{"compound": "cubic SnCsI3", "space_group": "Pm-3m", "method": "DFT (PBEsol)", "Poisson's ratio (Voigt–Reuss–Hill average)": 0.301, "polycrystalline longitudinal elastic wave velocity vl [km s⁻¹]": 2.551, "polycrystalline transverse sound velocity [km s⁻¹]": 1.360, "Debye temperature from elastic constants [K]": 125.6}
{"compound": "cubic intermetallic LuIn3", "space_group": "Pm-3m", "observed": "Debye temperature = 151 K (single crystal, Grüneisen-Bloch fit to resistivity)", "method": "r2SCAN+D3(BJ)", "Poisson's ratio (Voigt–Reuss–Hill average)": 0.303, "polycrystalline longitudinal elastic wave velocity vl [km s⁻¹]": 3.351, "polycrystalline transverse sound velocity [km s⁻¹]": 1.781, "Debye temperature from elastic constants [K]": 207.3}
{"compound": "cubic AlP", "observed": "Vickers hardness = 9.4 GPa (zincblende), Debye temperature = 687 K (300 K)", "method": "optB88-vdW", "Poisson's ratio (Voigt–Reuss–Hill average)": 0.246, "theoretical Vickers hardness (Hv, empirical model) [GPa]": 7.619, "polycrystalline longitudinal elastic wave velocity vl [km s⁻¹]": 8.049, "polycrystalline transverse sound velocity [km s⁻¹]": 4.674, "Debye temperature from elastic constants [K]": 561.2}
{"compound": "B2 AlRh", "space_group": "Pm-3m", "method": "DFT (PBE)", "Poisson's ratio (Voigt–Reuss–Hill average)": 0.299, "polycrystalline longitudinal elastic wave velocity vl [km s⁻¹]": 6.310, "polycrystalline transverse sound velocity [km s⁻¹]": 3.382, "Debye temperature from elastic constants [K]": 472.0}